1. TlHClF (Ima2), (100)-oriented surface: r²SCAN+rVV10 specific surface energy 0.3 J/m²
2. BaCu$_{2}$SnSe$_{4}$ (Ama2): DD-RSH-CAM with spin-orbit coupling calculated energy gap 2.0 eV; vs measured: band gap = 1.72 eV (orthorhombic)
3. LiFeAs (P4/nmm): DFT-r2SCAN G 36 GPa, Young's modulus of elasticity 87 GPa
4. HfSb (P2$_{1}$3): the bands' velocities (r²SCAN, with PBEsol's spin-orbit correction) r2SCAN plasma frequency 3.92 eV
5. Pa2Pd2Sn (P4/mbm): DFT-r2SCAN density ρ 11.94 g/cm3, decomposition energy ΔE$_{d}$ (compound minus competing phases) 35 meV per atom, atomisation energy per atom 5.35 eV atom⁻¹, DOS at the Fermi level 1.11 per eV per atom
6. BaSrTa$_{2}$O$_{7}$ (Immm): DFT-HSE06 formation energy per atom -3.2 eV atom⁻¹
7. Cu$_{3}$BS$_{4}$ (I$\bar{4}$2m): r²SCAN+rVV10 mean free path above which phonons carry half of the heat at 300 K (Boltzmann transport, r²SCAN) 127.3 nm, four-phonon scattering fraction for heat-carrying modes at 300 K from the Boltzmann transport equation with r2SCAN 10.0 %
8. Ti$_{3}$PtN (Cmcm): r²SCAN+rVV10 bulk modulus K 209 GPa
9. Hf$_{2}$NiGa$_{3}$ (R$\bar{3}$m), (11$\bar{2}$0)-oriented surface, no spin: DFT-PBEsol specific surface energy 1.8 J/m²
10. NaFeO$_{2}$ (P6$_{3}$/mmc): Meep, on r²SCAN+U with the gap of HSE06 wire-grid polarizer extinction ratio at 248 nm 16.3 dB, WGP transmission T (λ = 248 nm) 58 %
11. zincblende BAs: Boltzmann equation in r²SCAN+rVV10 ratio of coherence conductivity κ$_{c}$ to total lattice thermal conductivity κ$_{L}$ at 300 K (BTE with the r2SCAN functional) 0.04 %, lattice thermal conductivity anisotropy ratio κ$_{max}$/κ$_{min}$ at 300 K (BTE, r2SCAN) 1.00, lattice contribution to the thermal conductivity along the least conducting axis at 300 K, calculated by solving the BTE with the r²SCAN functional 1432.56 W/m·K, mean relative phonon linewidth at 300 K (dispersion-corrected r2SCAN) 0.0 %, isotropic average of the lattice thermal conductivity tensor at 300 K (Boltzmann transport, r2SCAN meta-GGA) 1432.56 W/m·K; vs measured: thermal conductivity = 1300 W/(m K) (zincblende, single crystal, 298 K)
12. Ba$_{2}$MgO$_{3}$ (C2/c): G0W0@r²SCAN, with spin-orbit coupling where it matters, averaged at 300 K, over all directions ⟨m$_{h}$*⟩ (G₀W₀) 3.37 m_e
13. LiBa2In7 (P-4m2): isotropic Eliashberg theory in r²SCAN superconducting T$_{c}$ within the isotropic approximation to Eliashberg theory 0.5 K
14. Ru$_{4}$Rh$_{5}$ (I4/mmm): DFT-r2SCAN net magnetic moment μ 0.0 μ_B/atom
15. MgAl$_{2}$SiN$_{4}$ (Pmn2$_{1}$), temperature: 300: Boltzmann equation in PET-MAD, on a structure that the potential relaxed and DFT didn't coherence fraction κ$_{C}$/κ$_{L}$ at 300 K (MLIP, BTE) 0.30 %, 4-phonon scattering normalised by total scattering for heat-transporting modes at 300 K (phonon Boltzmann equation, MLFF) 1.9 %, thermal-conductivity-weighted median phonon mean free path at 300 K from the BTE with a machine-learning interatomic potential 224.7 nm, κ$_{L}$ along a at 300 K (MLIP, BTE) 88.39 W/m·K, lattice thermal conductivity κ$_{b}$ at 300 K from BTE calculations with an ML potential 95.07 W/m·K, κ$_{ph}$ ∥ c (300 K, BTE, ML potential) 94.82 W/m·K
16. Zn$_{2}$Sn$_{2}$As$_{3}$P (C2), (310)-oriented surface: r²SCAN+rVV10 specific surface energy 0.9 J/m²